compound	space group	theory	atomic volume [Å^3/atom]
Ba2AsCl	Fd-3m	r2SCAN+rVV10	36.1
V2O(BO3)	Pnma	r²SCAN	9.7
RhCu3Al4	Im-3m	r²SCAN	13.0
MgSn(OH)6	R3	r2SCAN+rVV10	8.2